Simulation summary

| Crystal | Space group | Method | Remark | Energy of mixing from CaMg5InGa and CaMg5AlIn in the C2/c structure [meV/atom] |
|---|---|---|---|---|
| Al1 Ca2 Ga1 In2 Mg10 | C2 | r2SCAN | doubtful: the cell and its end members may not have kept one structure | 3.209 |